Computed values

We ran r2SCAN on CuNi₇Si₁₆ in Fm3̄m and found that its average volume per atom is 13.2 Å3/atom.

When BeCu₈Pt₁₆Lu₇ in P4/mmm is calculated with r2SCAN, the K0 is 175 GPa.

We ran RPA on RPBE's orbitals, for r2SCAN+rVV10's lowest face on PbTlPt in F4̄3m and found that its surface energy in the random phase approximation is 0.74 J/m².

When hydrogen at an interstitial site (Hᵢ) in CdMgSi₂As₄ in I4̄ is calculated with the study of a defect (r2SCAN, against HSE06's band edges), the defect formation energy E_f (EF at midgap, most favorable chemical potentials) is 1.71 eV.